SrPt3Zn2 (space group P6/mmm) by r2SCAN+rVV10 (remark: doubtful: it includes the strain energy of another functional's geometry) -> formation energy -0.8 eV per atom
InAl3P3Sb (space group R3m, no. 160) by SOGGA -> formation energy -0.2 eV per atom
Al6P3As2Sb (space group Pmm2, no. 25) by GGA-PBEsol -> formation energy -0.4 eV per atom
YSc2Al3N6 (space group P-3m1, no. 164) by PET-OMat-S (machine-learned potential) -> formation energy -1.4 eV per atom
TiNbMoSi6 (space group P2, no. 3) by optPBE-vdW -> formation energy -0.4 eV per atom
double perovskite Ba2MgTeO6 by OFR2 -> formation energy -2.4 eV per atom
HfAuGa (space group P-6m2, no. 187) by DFT-LDA (remark: doubtful: the cell's symmetry or starting geometry may have kept it from a lower structure) -> formation energy -0.6 eV per atom
CaNi2InZn2 (space group P-3m1, no. 164) by vdW-DF2 -> formation energy -0.2 eV per atom
PtZn2Ga (space group P4/mmm) by r²SCAN -> formation energy -0.3 eV per atom
Ti4AlGe (space group I422, no. 97) by r²SCAN -> formation energy -0.4 eV per atom
SrZnAg (space group P-6m2, no. 187) by PET-OMat-S (machine-learned potential) -> formation energy -0.3 eV per atom
CdBr3 (space group C2, no. 5) by DFT-LDA (remark: doubtful: it includes the strain energy of another functional's geometry) -> formation energy -0.9 eV per atom
Ru6Zn2SiGe3 (space group I4mm, no. 107) by r²SCAN -> formation energy -0.2 eV per atom
ordered Hf1.75Ti0.25N (space group Imm2, no. 44) by PET-MAD-S 1.6 (machine-learned potential) -> formation energy -1.4 eV per atom
ordered Hf0.5Ti0.5Ni3 (space group Cmmm, no. 65) by DFT-LDA -> formation energy -0.5 eV per atom
AsSeCl (space group R3m, no. 160) by r2SCAN+D3(BJ) -> formation energy -0.4 eV per atom